First-principles data

At the HISS level, a regular Si-N bond near the interface of nitrided SiO2 on 4H-SiC(11-20) (0.8 Å into the 4H-SiC from interface 1, total charge 0, reaction: among the atoms of Si-N + HF, a step that breaks F-H and forms Si-F and N-H) (remark: one path at one site in one model; not checked against measurements) shows an energy of the final state relative to the initial state of 0.44 eV.

According to HISS, oxygen vacancy near the a-Al2O3/a-InGaZnO4 interface (1.4 Å into the amorphous Al2O3 from interface 2, total charge +1, reaction: H in the O vacancy → the vacancy + H on a nearby anion) (remark: one path at one site in one model; may include a change elsewhere in the stack; the products have a lower arrangement; not checked against measurements) has an energy of the final state relative to the initial state of 1.32 eV.